Q: What does DFT (r2SCAN) give for LiNbIr6 [Fm-3m]?
A: The theoretical bandgap energy is 0.0 eV.

Q: What does hybrid DFT (HSE06) give for Al2SnO5 (aluminum tin oxide) [Pbam]?
A: The theoretical bandgap energy is 3.7 eV.